DFT results

## gallium arsenide GaAs, pair made of an As-on-Ga antisite defect and a Si atom occupying a Ga lattice site, charge +1, Cs symmetry, atom: the defect's Si, with 4 As as neighbours
r2SCAN meta-GGA results
remark: the cell may be too small
Einstein wavenumber ν̃_E in the stiffest direction with the remaining atoms held fixed: 351 cm⁻¹
Einstein wavenumber along the intermediate principal axis (all other atoms fixed): 342 cm⁻¹
ν̃_E (softest axis, all other atoms fixed): 336 cm⁻¹

## zinc telluride ZnTe, pair made of a P atom occupying a Te lattice site and interstitial H, charge 0, C3v symmetry, atom: the defect's P, with 1 H and 3 Zn as neighbours
r2SCAN meta-GGA results
remark: the defect has a further local mode, which wasn't calculated
Einstein wavenumber ν̃_E in the stiffest direction with the remaining atoms held fixed: 435 cm⁻¹
Einstein wavenumber along the intermediate principal axis (all other atoms fixed): 314 cm⁻¹
ν̃_E (softest axis, all other atoms fixed): 313 cm⁻¹